Calculated properties

According to r2SCAN, S at the Σ7 (111) twist grain boundary in fcc Cu (occupying Cu lattice sites, 2.58 solutes per nm²) (remark: the solute changed the boundary's structure) has a minimum S-Cu distance of 2.34 Å, a net Bader charge of the S solute atom of -0.76 e and a normal expansion relative to the clean grain boundary of 0.03 Å.